Calculated properties

r2SCAN+rVV10 and r2SCAN gives Ag2GaAlTe4 (silver gallium aluminum telluride) [No. 82] a largest longitudinal e of 0.07 C/m², a largest longitudinal d of 1.6 pC/N, a largest shear d of 4.6 pC/N, a size of hydrostatic d of 0.0 pC/N, a largest longitudinal g of 17.2 mV m/N and a largest thickness coupling k2 of 0.1 %.
HSE06+SOC predicts that free carriers (electrons) in Mg2OSe [No. 59] has a Seebeck coefficient at 600 K (doping 1e+18 per cm³) of -424 μV/K, a Seebeck coefficient at 600 K (doping 1e+19 per cm³) of -239 μV/K and a Seebeck coefficient at 600 K (doping 1e+20 per cm³) of -123 μV/K.